DFT results

crystal & space group & case & method & remark & electron effective mass [electron masses] \\
\hline
orthorhombic BaHfS3 & Pnma, No. 62 & - & r2SCAN meta-GGA & - & 0.31 \\
CdMnS2 & Pmn21 & - & GGA-PBEsol & - & 0.08 \\
monoclinic Ti2GeO6 & C2, No. 5 & - & DFT-LDA & doubtful & 1.83 \\
monoclinic AsPTe3 & C2/m, No. 12 & two-dimensional (2D) nanosheet, 1L & PBE+D3(BJ) & - & 0.12 \\
triclinic ordered YGaAl0.5In0.5N3 & P1, No. 1 & - & DFT-LDA & - & 0.38 \\
triclinic H2CuSO5 & P-1, No. 2 & two-dimensional (2D) nanosheet, 1L & LDA+U & - & 3.49 \\
ilmenite-type ZnSnO3 & - & - & GGA-PBEsol & - & 0.19 \\
tetragonal ordered Al0.5In0.25Ga0.25Sb & P-42m, No. 111 & - & DFT-LDA & doubtful: the gap is so narrow that the bands may be inverted & 0.11 \\
trigonal Na3Ta2NbO9 & P-3m1, No. 164 & - & GGA-PBE & - & 0.42 \\
monoclinic W3S4Se2 & Cm, No. 8 & - & rev-vdW-DF2 & doubtful & 0.53 \\
trigonal Ga3Al3As3Sb2P & P31m, No. 157 & - & DFT-LDA & doubtful & 0.25 \\
trigonal SnGe2SeTe2 & P3m1, No. 156 & - & GLLB-SC & - & 0.36 \\
monoclinic ordered Mg0.5Zn0.5SiO3 & C2/c, No. 15 & - & GGA-PBE & - & 0.46 \\
theophrastite (H2NiO2) & - & two-dimensional (2D) nanosheet, 3 ML & rev-vdW-DF2 & - & 0.80 \\
α-MgCl2 & R-3m, No. 166 & - & WC & - & 0.37 \\
rhombohedral Cu3TaSeS3 & R3m, No. 160 & - & DFT-LDA & - & 1.20 \\
rhombohedral BiSbSTe2 & R3m, No. 160 & - & DFT-LDA & - & 0.36 \\
CrSiTe3 & R-3 & sheet, 2 layers & DFT-LDA & - & 0.62 \\
PbSb2Te4 & - & two-dimensional (2D) nanosheet & r2SCAN meta-GGA & - & 0.11 \\
HfGeSi4N8 & I-4 & - & PW91 & - & 0.51 \\
Pb3GeSe4 & - & two-dimensional (2D) nanosheet & r2SCAN meta-GGA & - & 0.24 \\
monoclinic ordered In0.5GaAl0.5O3 & Cm, No. 8 & - & LAK & - & 0.28 \\
orthorhombic ordered Si0.5Ge0.5C7 & Imm2, No. 44 & - & GGA-PBEsol & - & 0.63 \\
MgCdZn2O4 & P3m1 & - & GGA-PBE & - & 0.17 \\